First-principles data

When Li2TaO3 (Fddd) is calculated with DFT-r2SCAN, the E$_{coh}$ (SOC) is 5.76 eV per atom.

We ran DFT-r2SCAN on monoclinic Sr$_{2}$InIrO$_{6}$ (C2/m, No. 12) and found that its electron effective mass m* is 7.10 m0.

When orthorhombic V$_{12}$Rh$_{3}$Ga (Pmmm, No. 47) is calculated with DFT-r2SCAN (remark: metallic, and in good metals electrons carry most of the heat), the bulk-to-shear modulus ratio is 2.07, the P-wave velocity V$_{P}$ is 6.87 km/s, the v$_{t}$ is 3.72 km/s, the average acoustic velocity is 4.15 km/s, the Debye temperature is 521 K and the theoretical minimum κ$_{L}$ is 1.4 W m⁻¹ K⁻¹.

When monoclinic Pd$_{2}$Pt$_{3}$Cu (C2/c, No. 15) is calculated with DFT-r2SCAN, the CIELAB lightness is 88, the a* value is 1, the yellowness (b*) is 4 and the C*$_{ab}$ is 4.